{"formula": "trigonal GST147", "case": "rhodium on the antimony site (RhSb) (site 1 of 2), 1 in every 12 substituted", "xc": "HSE", "remark": "doubtful: it includes the strain energy of another functional's geometry", "substitutional energy [eV]": -0.73}
{"formula": "rhombohedral Mg4Zn3", "sg": "R-3, no. 148", "case": "copper on the magnesium site (CuMg) (next to 8 Mg and 6 Zn), 1 in every 16 substituted", "xc": "GGA-PBEsol", "substitutional energy [eV]": -0.26}
{"formula": "BaMg2Sb2", "sg": "C2/c", "case": "Se substituting for Sb, 1 in 16", "xc": "DFT-LDA", "remark": "doubtful: it includes the strain energy of another functional's geometry", "substitutional energy [eV]": -0.54}
{"formula": "cubic HfAuIn", "sg": "F-43m, no. 216", "case": "cadmium on the gold site (CdAu), 1 in every 16 substituted", "xc": "MS0", "remark": "doubtful: it includes the strain energy of another functional's geometry", "substitutional energy [eV]": 2.53}